Simulation summary

Task: estimate the optPBE-vdW result for Cs3AuIBr in Imm2.
Answer: cell volume per atom 52.7 A^3/atom

Q: What does HSE06+D3(BJ) give for Mo2S2SeTe in Cm (remark: doubtful)?
A: The conduction-band effective mass is 0.49 m_e.